crystal  system  functional  remark  ΔG(lower → upper point) at T = 25 °C using the barrier-determining pair from ωB97M-V [kJ mol⁻¹]
the aqueous cleavage of the Si-O bond of Si(OH)3-OCH3 (a cluster model of deposited SiO2) by HF with H3O⁺  3 further explicit waters, etchant at 1 mol/L, its parts already together, associative path  B3LYP-D4/C-PCM  this method missed its lab check  58.5
HF-induced splitting of Si(OH)$_3$-NHBH$_2$ (SiBN model cluster) at its Si–N bond under aqueous conditions  3 further explicit waters, etchant at 1 mol/L, associative path  B3LYP-D4/C-PCM  this method missed its lab check; ωB97M-V's Si-N barriers are far below those from measured etch rates  81.6
Hf-O bond scission by aqueous HF$_2$⁻ in Hf(OH)$_3$-OSi(OH)$_3$ (a model cluster for Hf silicate)  3 further explicit waters, etchant at 1 mol/L, a path on which the metal first binds the new group  B3LYP-D4/C-PCM  this method missed its lab check; rough, as its top isn't a saddle; the metal has fewer neighbors than in many solids, so may react far more easily than its film; the metal may hold too few waters; ωB97M-V's barriers on metals are below measured ones; forms with a further bridge, which can be much lower, were left out  52.9
H$_2$F$_3$⁻-induced splitting of the Si–N bond of the water-solvated silicon nitride cluster Si(OH)$_3$-N(SiH$_3$)$_2$  3 further explicit waters, etchant at 1 mol/L, associative path  B3LYP-D4/C-PCM  this method missed its lab check; ωB97M-V's Si-N barriers are far below those from measured etch rates  70.1
aqueous oxidation of the Si-H bond of Si-H on the dimer of a nine-atom cage cut from Si(100) and capped with H (a cluster model of silicon) by HO2⁻  3 further explicit waters, etchant at 1 mol/L, multistep oxidation  B3LYP-D4/C-PCM  this method missed its lab check  80.3
Si-Cl hydrolysis of SiH(SiH$_3$)$_2$-Cl by H2O (halogen-etched Si cluster model, aqueous)  3 further explicit waters, in pure water, associative path  B3LYP-D4/C-PCM  this method missed its lab check; rough, as its top isn't a saddle  33.3
aqueous cleavage of the Si-O bond of Si(CH3)-O at a corner of the cage Si4O6, whose other corners bear H (a cluster model of a low-k organosilicate) by water (helped by H3PO4)  3 further explicit waters, etchant at 1 mol/L, direct path with no adduct  B3LYP-D4/C-PCM  this method missed its lab check  64.3
Si-Si scission by F⁻(aq) (Si model cluster: Si(SiH$_3$)F$_2$-SiH$_3$)  3 further explicit waters, etchant at 1 mol/L, associative path  B3LYP-D4/C-PCM  this method missed its lab check  76.3
aqueous-phase scission of the silicon–oxygen bond in Si(OSiH$_3$)$_2$(OH)-OSiH$_3$ (a molecular model for SiO$_2$) by the OH⁻ ion  3 further explicit waters, etchant at 1 mol/L, associative path  B3LYP-D4/C-PCM  this method missed its lab check  83.9
the aqueous cleavage of the Si-O bond of Si(CH3)3-OSiH3 (a cluster model of a low-k organosilicate) by water (helped by NH4⁺)  3 further explicit waters, etchant at 1 mol/L, direct path with no adduct  B3LYP-D4/C-PCM  this method missed its lab check  129.4
aqueous-phase rupture of the Si–O linkage in Si(OSiH$_3$)$_2$F-OSiH$_3$, a cluster mimicking SiO$_2$, by OH⁻ in the presence of N(CH$_3$)$_4$⁺  3 further explicit waters, etchant at 1 mol/L, its parts already together, associative path  B3LYP-D4/C-PCM  this method missed its lab check  38.6
oxidation of the Ge–Si bond in the SiGe cluster model GeH$_3$-SiH$_3$ by H$_2$O$_2$ in aqueous solution  3 further explicit waters, etchant at 1 mol/L, multistep oxidation  B3LYP-D4/C-PCM  this method missed its lab check; ωB97M-V's barriers for Ge and SiGe are far above those from measured etch rates  130.0
HF-facilitated reaction of water with SiH$_3$-F that breaks the Si–F bond in aqueous solution  3 further explicit waters, etchant at 1 mol/L, associative path  B3LYP-D4/C-PCM  this method missed its lab check  61.6
OH⁻-induced rupture of the Si–Br bond of SiH$_3$-Br in aqueous media  3 further explicit waters, etchant at 1 mol/L, direct path with no adduct  B3LYP-D4/C-PCM  this method missed its lab check; rough, as its top isn't a saddle  34.3
aqueous cleavage of the Si-N bond of Si(NH2)3-N(SiH3)2 (a cluster model of silicon nitride) by water (helped by NH4⁺)  3 further explicit waters, etchant at 1 mol/L, associative path  B3LYP-D4/C-PCM  this method missed its lab check; probably overstates the barrier, as another protonated group would leave first; another path, with a much lower barrier, may be taken instead; ωB97M-V's Si-N barriers are far below those from measured etch rates  78.5
the aqueous cleavage of the Ge-H bond of Ge(SiH3)F2-H (a cluster model of SiGe) by F⁻  3 further explicit waters, etchant at 1 mol/L, associative path  B3LYP-D4/C-PCM  this method missed its lab check; ωB97M-V's barriers for Ge and SiGe are far above those from measured etch rates  148.3
Si-Si bond cleavage in SiH(SiH$_3$)$_2$-SiH$_3$ (a cluster model of silicon) by H$_3$PO$_4$ in aqueous solution  3 further explicit waters, etchant at 1 mol/L, direct path with no adduct  B3LYP-D4/C-PCM  this method missed its lab check  159.9
aqueous cleavage of the Si-Si bond of Si(AsH2)(SiH3)(OH)-SiH3 (a cluster model of silicon with arsenic) by HF  3 further explicit waters, etchant at 1 mol/L, associative path  B3LYP-D4/C-PCM  this method missed its lab check  111.0
aqueous oxidation of the Si-H bond of Si(NH2)3-H (a cluster model of hydrogen-rich nitride or polysilazane) by peracetic acid  3 further explicit waters, etchant at 1 mol/L, multistep oxidation  B3LYP-D4/C-PCM  this method missed its lab check; probably overstates the barrier, as another protonated group would leave first  30.7
the aqueous cleavage of the Ga-O bond of [Ga(OH)3-OSi(OH)3]⁻ (a cluster model of a silicate of Ga) by HCl  3 further explicit waters, etchant at 1 mol/L, its parts already together, a path on which the metal first binds the new group  B3LYP-D4/C-PCM  this method missed its lab check; the metal has fewer neighbors than in many solids, so may react far more easily than its film; the metal may hold too few waters; ωB97M-V's barriers on metals are below measured ones; forms with a further bridge, which can be much lower, were left out  48.4
aqueous-phase scission of the silicon–nitrogen bond in Si(CH$_3$)(NH$_2$)$_2$-NHSiH$_3$ (a molecular model for SiCN) by the OH⁻ ion  3 further explicit waters, etchant at 1 mol/L, associative path  B3LYP-D4/C-PCM  this method missed its lab check; ωB97M-V's Si-N barriers are far below those from measured etch rates  88.0
the aqueous cleavage of the Si-O bond of Si(CH3)(OH)2-OSi(OH)3 (a cluster model of a low-k organosilicate) by F⁻  3 further explicit waters, etchant at 1 mol/L, associative path  B3LYP-D4/C-PCM  this method missed its lab check  68.5
the aqueous cleavage of the Si-N bond of SiH(OH)2-NHSiH3 (a cluster model of silicon nitride) by HF  3 further explicit waters, etchant at 1 mol/L, associative path  B3LYP-D4/C-PCM  this method missed its lab check; ωB97M-V's Si-N barriers are far below those from measured etch rates  56.5
Hf-O bond scission by aqueous OH⁻ in Hf(OH)$_3$-OSi(OH)$_3$ (a model cluster for Hf silicate)  3 further explicit waters, etchant at 1 mol/L, hydrolysis  B3LYP-D4/C-PCM  this method missed its lab check; the metal has fewer neighbors than in many solids, so may react far more easily than its film; the metal may hold too few waters; ωB97M-V's barriers on metals are below measured ones; forms with a further bridge, which can be much lower, were left out  45.4
the aqueous cleavage of the Ge-H bond of GeH(GeH3)2-H (a cluster model of germanium) by HF  no further explicit waters, etchant at 1 mol/L, direct path with no adduct  B3LYP-D4/C-PCM  this method missed its lab check; ωB97M-V's barriers for Ge and SiGe are far above those from measured etch rates  162.4
aqueous cleavage of the In-O bond of In(OH)2(H2O)-OZn(OH)(H2O)2 (a cluster model of an oxide of In, Ga, Zn or Sn, such as IGZO or ITO) by HF2⁻  3 further explicit waters, etchant at 1 mol/L, a path on which the metal first binds the new group  B3LYP-D4/C-PCM  this method missed its lab check; the metal has fewer neighbors than in many solids, so may react far more easily than its film; the metal may hold too few waters; ωB97M-V's barriers on metals are below measured ones; forms with a further bridge, which can be much lower, were left out  25.4
aqueous oxidation of the Si-Si bond of SiH2(OH)-SiH2PH2 (a cluster model of phosphorus-doped silicon) by HO2⁻  3 further explicit waters, etchant at 1 mol/L, multistep oxidation  B3LYP-D4/C-PCM  this method missed its lab check  43.3
aqueous Si(OH)$_2$F-CH$_2$SiH$_3$ + H$_3$O⁺ acid hydrolysis reaction (Si–C cleavage, cluster model of SiC or SiCO)  3 further explicit waters, etchant at 1 mol/L, direct path with no adduct  B3LYP-D4/C-PCM  this method missed its lab check; probably too high, as the hydronium must stay beside the bond  169.4
ethylenediamine-promoted aqueous Si-Si hydrolysis in Si(SiH$_3$)(OH)$_2$-SiH$_3$ (Si cluster model)  3 further explicit waters, etchant at 1 mol/L, associative path  B3LYP-D4/C-PCM  this method missed its lab check  52.1
HF-mediated Si–N bond scission in aqueous solution at a SiH-NH vertex of the Si$_4$(NH)$_6$ cage (silicon nitride cluster model, H on the other vertices)  3 further explicit waters, etchant at 1 mol/L, associative path  B3LYP-D4/C-PCM  this method missed its lab check; ωB97M-V's Si-N barriers are far below those from measured etch rates  14.3
HF-assisted hydrolysis of the Si–O bond in the SiO$_2$ cluster model Si(OH)$_2$F-OSi(OH)$_3$ in aqueous solution  3 further explicit waters, etchant at 1 mol/L, associative path  B3LYP-D4/C-PCM  this method missed its lab check  77.4
the aqueous cleavage of the Si-H bond of Si(GeH3)2(SiH3)-H (a cluster model of SiGe) by F⁻  3 further explicit waters, etchant at 1 mol/L, associative path  B3LYP-D4/C-PCM  this method missed its lab check  136.6